First-principles data

Calculations on an O atom (bonded to 2 Ga and 1 Zn at 1.83 to 2.09 Å) in InGaZnO4 in a low-density amorphous state at 5.24 g/cm³ (no defects, quench #5) with r2SCAN with semicore states (remark: such values missed their lab check; a learned potential made the glass) yield a C_Q (e²qQ/h) of ¹⁷O of 4.63 MHz.